Crystal	Space group	System	Theory	Strain energy [meV per atom]	Average in-plane stress (σxx + σyy)/2 (tensile > 0) [GPa]
H6PdRb2	Fm-3m, no. 225	+1% (001) biaxial strain	PBEsol	0.268	0.260